DFT results

When a single Cu adatom on the Rh(110) surface is calculated with DFT (PBEsol), the distance to the nearest Rh atom (at its lowest site) is 2.45 Å, the height above the clean surface's outermost atom (at its lowest site) is 1.17 Å, the Bader charge (at its lowest site) is 0.11 e and the magnitude of its Hirshfeld spin moment (at its lowest site) is 0.00 μB.